Computed values

N_Se substitutional impurity in free-standing monolayer GeSe with a puckered honeycomb lattice
functional: HSE06
remark: not checked against measurements
E_form (neutral, N2(g) and Se(s) reservoirs): 2.17 eV

ZnGaInO4 (P2/m), Si_Ga-v_Zn complex, Ga and Zn ordered in rows, charge -1, C1 symmetry, atom: the defect's Si, with 4 O as neighbours
functional: r²SCAN
largest principal self-force constant with all other atoms frozen: 48.0 eV/Å²
self-force constant along the middle principal axis with the rest of the lattice frozen: 40.6 eV/Å²
minimum principal value of the onsite force-constant tensor Φ_ii (all other atoms clamped): 30.3 eV/Å²

O-deficient, La-doped monoclinic HfO2 (P21/c), 12.5% of cation sites holding La and 3.12% of O sites empty for charge neutrality, Hf28La4O62 SQS supercell, one configuration, matched to the polar phase's (001) plane at 0% biaxial strain, own lowest-energy orientation
functional: r2SCAN+rVV10
V per cation: 35.41 Å3
mean of the two in-plane normal stresses (positive in tension): -1.3 GPa

polar orthorhombic HfO2 (space group Pca2_1) with 6.25% of the cations replaced by La and 6.25% by Nb, relaxed lattice parameters and positions (zero stress), one Hf28La2Nb2O64 SQS, no configurational averaging
functional: LDA
remark: not checked against measurements
lattice constant a: 5.203 Å
lattice constant b: 5.017 Å
c-axis lattice constant: 5.033 Å

one Sb atom filling a monovacancy 2.2 Å beneath the Nb(110) surface
functional: BEEF-vdW on rescaled rev-vdW-DF2 geometries
remark: the same calculation in rev-vdW-DF2 missed its lab check on pure metals
E_subst for Sb replacing Nb, with μ(Sb) = E(SbH3, gas) − (3/2)E(H2, gas) and μ(Nb) = E(solid Nb) per atom: -1.62 eV
E_seg (vs. equivalent site 4.6 Å deep, negative when this site is preferred): 0.51 eV

O vacancy with one H inside, in amorphous InZnO (cation ratio In:Zn = 2:1), two H–In bonds (1.91 Å, 1.93 Å), first O neighbour of H at 2.67 Å, defect in the -1 charge state
functional: r²SCAN
remark: a learned potential made the glass; this method's wavenumbers just missed their lab check
highest harmonic wavenumber of H: 1274 cm⁻¹
QTAIM charge of H: -0.45 e

hydrolytic Si–N scission by the acid H3O⁺(aq) in a Si(NH2)3-NHSi(NH2)3 cluster representing silicon nitride, 3 additional explicit H₂O, etchant at 1 mol L⁻¹, associative reaction path
functional: PBE0-D3(BJ)/SMD//B3LYP-D4
remark: this method missed its lab check; the change with temperature is unreliable; probably overstates the barrier, as another protonated group would leave first; another path, with a much lower barrier, may be taken instead; ωB97M-V's Si-N barriers are far below those from measured etch rates
base-10 logarithm of the per-bond Eyring rate in s⁻¹ at 80 °C and an etchant concentration of 1 mol L⁻¹: 4.6
base-10 logarithm of the per-bond Eyring rate in s⁻¹ at 160 °C and an etchant concentration of 1 mol L⁻¹: 6.2

atomic H coadsorbed with a pre-existing Ru adlayer (22.3 atoms nm⁻²) on Al-terminated RuAl(100), lateral cell area: 1.07 nm²
functional: rev-vdW-DF2
remark: this method missed its lab check on clean surfaces; the surface itself rearranges; the layer rearranges into a lower form than its reference; the layer is metastable
formation energy relative to H2(g): -1.31 eV
adsorption energy relative to that on the clean surface (positive = destabilized): -1.11 eV

dissociative electron attachment to gas-phase SnF4(C2H4) producing SnF4⁻ and C2H4
functional: B2GP-PLYP-D3(BJ)//ωB97X-D3(BJ)
remark: not checked against measurements
reaction threshold energy from thermochemistry at 0 K: -2.11 eV

β-SiC, carbon monovacancy (V_C), defect charge +2, carrier-phonon scattering not included
functional: PBEsol (partly with r2SCAN force constants) + T-matrix and Boltzmann transport
remark: the same calculation in r2SCAN missed its lab check on dopants that give free carriers; the defect's scattering is probably a little low; may not be converged in the phonon mesh; from a small supercell, whose images affect the defect strongly; a lower structure may have been missed; this charge state may not be the stable one
κ_lat(300 K) at a defect concentration of 1×10¹⁷ cm⁻³: 481 W/(m K)
lattice component of the thermal conductivity at room temperature with 1 × 10¹⁸ defects per cm³: 465 W/(m K)
κ_L at room temperature with 1 × 10¹⁹ defects/cm³: 378 W/(m K)
lattice contribution to the thermal conductivity at room temperature with 1 × 10²⁰ defects per cm³: 209 W/(m K)
phononic thermal conductivity at room temperature with 1 × 10²¹ defects per cubic centimetre: 86.3 W/(m K)

zinc blende InP, point defect O_i, charge 0, atom: In with 1 O at 2.09 Å and 3 P at 2.52 to 2.53 Å, 2.1 Å from the defect
functional: r²SCAN
ground-state Bader charge of In: 0.99 e
change in In Bader charge relative to the perfect crystal: 0.17 e

gaseous Rh(hfac)(CO), hfac: hexafluoroacetylacetonate
functional: ωB97X-D3(BJ)
total dipole moment: 1.50 D

amorphous 1:2:1 indium-gallium-zinc oxide, O atom (neighbours Ga at 1.84 Å (which has 4 O), Ga at 1.86 Å (4 O), Zn at 1.89 Å (4 O); 2.48 Å from the defect) at an O vacancy (charge +2; the missing O was bonded to 3 Ga; nearest metals Ga at 2.5 Å, Ga at 2.7 Å, Ga at 3.3 Å, Zn at 3.3 Å and Zn at 3.4 Å)
functional: r2SCAN with half a core hole
remark: such values missed their lab check; a learned potential made the glass; includes a lasting rearrangement of the glass
O K-edge NEXAFS onset shift referenced to the same atom without the defect: 0.18 eV
shift in the center of gravity of the O K-edge absorption relative to the same atom without the defect: -0.21 eV

amorphous 1:4:1 indium-gallium-zinc oxide, O atom (bonded to 1 In and 2 Ga at 1.81 to 2.15 Å), pristine structure from quench run 1
functional: r2SCAN with semicore states
remark: such values missed their lab check; a learned potential made the glass
C_Q (e²qQ/h) of ¹⁷O: 5.11 MHz

polar tetragonal (P4mm) KNbO3(001) slab between the (001) faces of two short-circuited aluminum electrodes, 17 cation planes thick, ending in KO, fcc Al strained to fit the film, abrupt single-domain model
functional: PBEsol with a finer k-mesh on r2SCAN+rVV10 geometries
remark: the same calculation in HSE06 missed its lab check; an electrode reconstructed; sensitive to the k-mesh; carriers spilled into the film in r2SCAN+rVV10, so barriers and fields reflect a pinned band edge, not the interface
n-type Schottky barrier with polarisation pointing away from the interface: -0.09 eV
n-type Schottky barrier with polarisation pointing towards the interface: -0.41 eV
E_F − E_V at the interface that the polarisation points away from: 1.63 eV
φ_Bp at the interface where P points from the film into the electrode: 1.94 eV

amorphous ternary oxide containing gallium and zinc in a mole ratio of 1 to 5, O atom (bonded to 4 Zn; 3.44 Å from the defect) at an O vacancy (charge 0; the missing O was bonded to 1 Ga and 2 Zn; nearest metals Ga at 1.6 Å, Zn at 1.7 Å, Zn at 2.4 Å, Zn at 2.8 Å and Zn at 2.8 Å)
functional: r²SCAN
remark: not checked against measurements; a learned potential made the glass; with the core hole its sign may differ
initial-state O 1s binding energy relative to the average for oxygen in the defect-free film: 0.16 eV
initial-state ΔBE(O 1s) vs. the same atom without the defect: 0.31 eV

dissociative (e,2e) reaction of gas-phase SiO(OH)2 leading to neutral Si(OH)2 and the O⁺ ion
functional: r2SCAN-D4//ωB97X-D3(BJ)
remark: not checked against measurements
reaction threshold energy from thermochemistry at 0 K: 19.57 eV

the reaction MoO2Cl2* → MoO2Cl* + Cl* on Mo(110) precovered with 7.1 NH per nm², 1.12 nm² cell
functional: harmonic transition-state theory on optB88-vdW//rev-vdW-DF2
remark: the same calculation in rev-vdW-DF2 missed its lab check on clean surfaces' barriers; the layer has a lower arrangement that the search missed; the layer rearranges into a higher form than its reference, and a lower one may exist; the search may have missed a lower arrangement of the layer; may be too fast, as any rise to the separated fragments isn't counted
log10 of the reactive sticking probability at 300 °C, assuming no blocking by the layer: 0.0

2×1-reconstructed Si(100) slab with both atoms of every dimer singly H-terminated, C atom (in C4H13N2Si; bonded to 3 H and N; one of 4 alike) of the adsorbed product of the step Si-H* + SiH(NMe2)3 → Si-SiH(NMe2)2* + HNMe2, coverage = 0.85/nm2
functional: HSE06 ΔSCF on r2SCAN+rVV10 geometries
remark: not checked against measurements; the product may have lower forms
C 1s core-electron binding energy shift (ΔCEBE) from C attached to 3 H and one N in gaseous (Me2N)3SiH: -1.06 eV

monolayer WSe2 with an adsorbed Ru_5 cluster, lowest-energy flat-lying configuration
functional: r2SCAN+rVV10
min. d(Ru–Ru), intracluster: 2.25 Å
shortest interatomic distance to Se in the surface: 2.36 Å
sum of the Bader charges of the cluster atoms: 0.38 e
μ_spin(cluster), Hirshfeld: 0.1 Bohr magnetons
energy to detach the cluster from the support with its shape held frozen (positive if bound): 3.38 eV

amorphous SiO2 with 4.1 OH/nm², band of the symmetric Si-Cl stretch of Cl bonded to Si (mixed with the skeletal bend at Si bonded to C, two Cl and O; one mode per cell) at the reacting site after the step O-H* + Si(nPr)Cl3 → O-Si(nPr)Cl2* + HCl, A_cell = 1.5 nm²
functional: rev-vdW-DF2
remark: one small patch, and a learned potential made the glass; the product may have lower forms
⟨d⟩ of the stretching bonds: 2.070 Å

aqueous Si-O scission with the HF/H3O⁺ pair as the etchant (SiF3-OSi(OH)F2 cluster for SiO2), extra explicit H2O: 3, etchant: 1 mol/L, preassociated, mechanism: associative
functional: r2SCAN-D4/SMD//B3LYP-D4
remark: this method missed its lab check
Gibbs free energy of the product complex relative to the separated reactants at 25 °C: 31.3 kJ mol⁻¹

F-43m 3C-SiC with P impurities filling 6.25% of the Si sites (N_P = 3.0×10²¹ cm⁻³), periodically repeated neutral dopants, lattice constants fixed at the undoped r2SCAN values, no SOC
functional: LAK on r2SCAN geometries
remark: not checked against measurements
free-electron count per dopant: 1

monoclinic (P21/c) Hf0.5Zr0.5O2 with Ca on 6.25% of the cation sites and compensating vacancies on 3.12% of the O sites, stress-free, one quasi-random Hf15Zr15Ca2O62 cell
functional: LDA
remark: not checked against measurements
relative energy with respect to the ferroelectric Pca2_1 phase: -29.4 meV per formula unit

β-Si3N4(0001) surface with 6.0 NH2 groups and 6.0 NH groups per nm², etch step (*N)2(*NH)SiF + H2O(g) → (*N)2SiF(OH)···*NH2 (H2O adding across the Si-N back bond (to *NH); biaxially strained by +2%), 1.56 nm² slab model
functional: transition-state theory on RPBE//r2SCAN+rVV10
remark: r2SCAN+rVV10 missed its lab check on barriers
log10 of the forward rate per vacant site (s⁻¹) from the gas at a reactant partial pressure of 1 Torr and 25 °C: -29.2
log10 of the forward rate per vacant site (s⁻¹) from the gas at a reactant partial pressure of 1 Torr and 250 °C: -16.0
log10 of the forward rate per vacant site (s⁻¹) from the gas at a reactant partial pressure of 1 Torr and 600 °C: -8.9
base-10 logarithm of the first-order rate constant in s⁻¹ for reaction of the adsorbed reactant at 25 °C: -21.3

gas-phase formation of Mo(CH3O)Cl4 and HCl from MoCl5 and CH3OH by protonolysis
functional: ωB97M-V//ωB97X-D3(BJ)
remark: this method missed its lab check on transition metals' reaction enthalpies
ΔH_rxn at 298 K: -48.6 kJ mol⁻¹
Δ_rG(100 °C, 1 bar): -44.5 kJ mol⁻¹
Δ_rG(200 °C, 1 bar): -43.1 kJ mol⁻¹
Δ_rG(300 °C, 1 bar): -41.7 kJ mol⁻¹
Δ_rG(400 °C, 1 bar): -40.4 kJ mol⁻¹

dissociative attachment of a free electron to an isolated BaH molecule producing Ba and H⁻
functional: r2SCAN-D4//ωB97X-D3(BJ)
remark: not checked against measurements
reaction threshold energy from thermochemistry at 0 K: 1.74 eV

dissociation of adsorbed CH3CH(CH3)O into adsorbed CH3C(CH3)O and H on Ru(0001)
functional: harmonic transition-state theory on r2SCAN+rVV10//rev-vdW-DF2
remark: the same calculation in rev-vdW-DF2 missed its lab check on barriers
decadic logarithm of the forward rate coefficient in s⁻¹ at 200 °C: 6.2
decadic logarithm of the forward rate coefficient in s⁻¹ at 300 °C: 7.4
decadic logarithm of the forward rate coefficient in s⁻¹ at 400 °C: 8.3
log10 of the backward rate constant in site⁻¹ s⁻¹ at 300 °C and unit coverages: 7.0

antipolar orthorhombic (Pbca) ZrO2 with Mg on 3.12% of the cation sites and compensating vacancies on 1.56% of the O sites, clamped to the polar phase's (001) plane at +2% biaxial strain, in its own lowest orientation, one quasi-random Zr31MgO63 cell
functional: r2SCAN+rVV10
mean atomic charge of Mg from Bader analysis: 1.77 e
mean atomic charge of Zr from Bader analysis: 2.69 e
mean atomic charge of O from Bader analysis: -1.35 e

amorphous In-Ga-Zn oxide (In:Ga:Zn = 3:2:1), O atom (bonded to 4 In; 3.18 Å from the defect) at interstitial H (charge +1; as a hydroxyl; nearest metals In at 2.4 Å, In at 2.6 Å, Ga at 2.6 Å, Ga at 2.6 Å and Zn at 2.7 Å)
functional: LAK on r2SCAN geometries
remark: such values missed their lab check; a learned potential made the glass; the sign means little, as η is near 1
C_Q (e²qQ/h) of ¹⁷O: -1.95 MHz

tetragonal Nb5Ge3, cell and coordinates from the r²SCAN meta-GGA
functional: r2SCAN with spin–orbit coupling + Boltzmann transport with a constant mean free path
remark: the same calculation in r2SCAN missed its lab check
ordinary R_H (B ∥ a, B → 0, 295 K): -5.37 ×10⁻¹⁰ m³/C
low-field ordinary R_H (295 K, H ∥ c): 0.058 ×10⁻¹⁰ m³/C
orientationally averaged weak-field ordinary Hall coefficient at 295 K: -3.56 ×10⁻¹⁰ m³/C

the transition state of the gas-phase addition MoO2I2 + H2O → MoO(OH)2I2, singlet path
functional: ωB97X-D3(BJ)
breaking H–O bond length: 1.25 Å
Mayer bond index of the breaking H···O bond: 0.40
forming Mo–O bond length: 2.10 Å
Mayer bond order of the incipient Mo···O bond: 0.66
forming H–O bond length: 1.18 Å
Mayer bond order of the incipient H···O bond: 0.50